formula & system & functional & remark & Ge 3d5/2 core ionization energy (relative to the vacuum level of the surface with no adsorbate, calibrated using one experimental peak) [eV] & Ge 3d5/2 binding energy shift relative to the substrate peak [eV] \\
\hline
H/Ge(100)-(2×1) (1 ML, one H per dimer atom) & surface Ge atom (bonded to 3 Ge, and to Zr of the adsorbate; 0.2 Å above the adsorbate-free surface's top heavy atom) beside the adsorbed product of the step Ge-H* + Zr(NMe2)4 → Ge-Zr(NMe2)3* + HNMe2, θ = 0.78 nm⁻² & HSE06 ΔSCF on r2SCAN+rVV10 geometries & its lab check passed, but had no case like this; a 3p hole stands in for the 3d one; the product may have lower forms & 33.37 & -0.34 \\